Task: estimate the rev-vdW-DF2//r2SCAN+rVV10 result for the etch step (*O)Si(OH)3 + H2O(g) + H2O(g) → *OH + H2O(g) + Si(OH)4(g) (H2O breaking the last Si-O back bond, with a second H2O as the proton's relay; once the site has reacted with 2 H2O) on α-SiO2 (quartz) (10-10) with 7.6 vicinal Si–OH per nm² (1.31 nm² surface cell) (remark: r2SCAN+rVV10 missed its lab check on barriers; a higher saddle may lie on the way; other bonds change too).
Answer: activation energy from the adsorbed state 1.41 eV, ΔE‡ measured from the separated reactants 0.09 eV and backward activation energy Ea,b (adsorbed products as reference) 0.96 eV